First-principles data

tetragonal Hg2SeTe(100) surface (P-4m2) (6.7 Å film) was studied in DFT (LDA), where its calculated Eg (direct) equals 0.581 eV.
Within DFT-r2SCAN, a (001) thin film of germanium(IV) oxide (about 10 Å thick, with S for the outermost O) is found to have a calculated Eg (direct) of 0.494 eV.
Within DFT-PBEsol, tetragonal scandium silver telluride ScAgTe2(001) surface (P-42_1m) (13.7 Å film) is found to have a calculated Eg (direct) of 0.835 eV.
monoclinic hafnium zirconium platinum selenide HfZrPtSe6 (Cm) was studied in DFT-HSE06, where its calculated Eg (direct) equals 1.298 eV.